DFT results

- BaMg2Bi2 [No. 164], temperature: 300, bands: hse06, carriers: electrons, doping: 19: r2SCAN's bands fitted to HSE06's (with spin-orbit coupling) Eg of the adopted band structure in HSE06 with spin-orbit interaction 0.44 eV
- Ca2PoI2 [No. 166], temperature: 300, bands: hse06, carriers: holes, doping: 19: r2SCAN's bands fitted to HSE06's (with spin-orbit coupling) Eg of the adopted band structure in HSE06 with spin-orbit interaction 2.29 eV